Within PBEsol + Kubo-Greenwood, randomly placed Re atoms on Ir sites in Ir (space group Fm-3m) (12.0 per 100 lattice sites, atoms at rest, averaged over directions) (remark: spin-orbit coupling, which is left out, would probably raise it) is found to have a residual resistivity of 14.5 μΩ cm and a residual resistivity per defect concentration of 1.2 μΩ cm per % of sites.
A surface Co atom (bonded to 9 Co, and to C of the adsorbate; level with the adsorbate-free surface's top heavy atom) beside intact adsorbed PhSH on bare Co(0001) (coverage 1.19 per nm²) was studied in r2SCAN on r2SCAN+rVV10 geometries (remark: at best metastable, as a reacted form is lower), where its Bader charge of Co (ground state) equals 0.15 e, its Bader charge of Co (with the core hole, counting its charge) equals 0.03 e, its local spin moment of Co (ground state) equals 1.63 μB and its local spin moment of Co (with the core hole) equals 0.34 μB.
C(i)–Ti(Si) in 4H-SiC (space group P6_3mc, no. 186) (4H polytype, charge +1, spin 1/2, on the quasi-cubic site of Si, about Cs symmetry, nucleus: C with 1 C at 1.29 Å, 2 Si at 1.89 Å and 1 Ti at 2.31 Å, with the most spin) was studied in r2SCAN on HSE06 geometries (remark: this charge is never the stable one), where its net spin on the atom (in its Voronoi cell) equals 0.298 electrons.
Se(Si)–Pt(Si) in diamond cubic Si (charge +1, spin 1/2, about C1 symmetry, nucleus: Si with 4 Si at 2.35 to 2.36 Å, 5.93 Å from the atom with the most spin) was studied in DFT-HSE06 (remark: sensitive to the k-mesh), where its net spin on the atom (in its Voronoi cell) equals 0.035 electrons, its net s spin on the atom (in its PAW sphere) equals 0.003 electrons, its net p spin on the atom (in its PAW sphere) equals 0.014 electrons and its net d spin on the atom (in its PAW sphere) equals 0.001 electrons.
Within HISS, a Ge vacancy near the interface of HfO2 on Ge(001) (3.2 Å into the Ge from interface 1, the upper (001) face of Ge against HfO2, at a site bonded to 4 Ge) (remark: one site in one model; one charge is only metastable; includes a wider rearrangement of the stack; not converged with the cell's size; an unsure charge correction; the same calculation in HSE06 missed its lab check) is found to have a transition level above valence band of Ge (+1/-1) of 0.97 eV.
In(Mo) in orthorhombic Mo2C (space group Pbcn, no. 60) (rich limits set by the pure elements or spontaneous vacancies, ignoring other compounds) was studied in RPBE on r2SCAN geometries (remark: not checked against measurements), where its solution energy (Mo-rich, In from bulk In) equals 2.86 eV and its solution energy (C-rich, In from bulk In) equals 2.58 eV.
Within ωB97M-V/SMD//B3LYP-D4, the Al-N hydrolysis step in acidic wet etching of AlN (modeled by the AlCl2(H2O)-NHAl(OH)2(H2O) cluster) with aqueous H3O⁺ (3 further explicit waters, etchant at 1 mol/L, hydrolysis) (remark: this method missed its lab check; includes the metal's uptake of water; the metal may hold too few waters; forms with a further bridge, which can be much lower, were left out) is found to have a Gibbs energy of the reactant complex relative to the separated reactants (25 °C) of -19.0 kJ/mol, a Gibbs energy of the transition state relative to the separated reactants (Al-N breaks, 25 °C) of 21.3 kJ/mol and a Gibbs energy of the product complex relative to the separated reactants (25 °C) of -86.2 kJ/mol.
the product complex of the gas-phase protolysis Ta((CH3)3CN)(N(CH3)2)3 + (CH3)3CNH2 → Ta((CH3)3CNH)((CH3)3CN)(N(CH3)2)2 + HN(CH3)2 (singlet) was studied in PBE0-D3(BJ)//ωB97X-D3(BJ) (remark: not checked against measurements), where its enthalpy at 298 K relative to the separated reactants equals -32.6 kJ/mol.
The removal of one surface atom as SnBr4(g) on surface formed by adsorbing HBr on bare rutile SnO2(110) at an areal density of 3.1 nm⁻² (1.29 nm² cell) was studied in r2SCAN+rVV10 (remark: not checked against measurements; an upper bound; sensitive to the slab's thickness), where its removal energy (at the easiest site found, with any ligands taken from the surface) equals 7.86 eV.
a C vacancy with added H near the interface of nitrided SiO2 on the polar faces of 4H-SiC (3.8 Å into the 4H-SiC from interface 1, the Si face, (0001), of 4H-SiC against nitrided SiO2) was studied in DFT-HSE06 (remark: one site in one model; the passivant doesn't stay bonded at the defect; the defect moves or rebonds away from this site; not checked against measurements), where its binding energy (positive if bound) relative to a free H atom (charge -1 before and after) equals 2.54 eV, its binding energy (positive if bound) relative to a free H atom (charge -2 before and after) equals 1.71 eV and its binding energy (positive if bound) relative to a free H atom (Fermi level at the CBM of 4H-SiC) equals 1.90 eV.
A Si atom (in C2H8NSi; bonded to 2 H and N, and to O of the surface) of the adsorbed product of the step O-SiH2(NEt2)* → O-SiH2(NHEt)* + CH2=CH2 (earlier: SiH2(NEt2)2 binds at O-H and loses NEt2 as HNEt2) on OH-terminated amorphous SiO2 (4.1 OH nm⁻²) (coverage 0.69 per nm²) was studied in HSE06 ΔSCF on r2SCAN+rVV10 geometries (remark: its lab check passed, but had no case like this; one small patch, and a learned potential made the glass; the surface is metastable, as it has a lower form; the product may have lower forms), where its core-level Si 2p3/2 binding energy (from the vacuum level of the adsorbate-free surface, calibrated to one measured line) equals 107.57 eV and its core-level Si 2p3/2 binding-energy shift (relative to the substrate's own line) equals -1.35 eV.
a Si dangling bond (backed by two Si and one O) with added O near the interface of HfO2/SiO2 on Si(001) (0.5 Å into the Si from interface 4, the lower (001) face of Si against SiO2) was studied in DFT-r2SCAN (remark: one site in one model; shallow levels aren't counted; a lower structure may be missing; the passivant also bonds to other atoms; includes a wider rearrangement of the stack), where its stable charge across the gap of Si equals -1 e.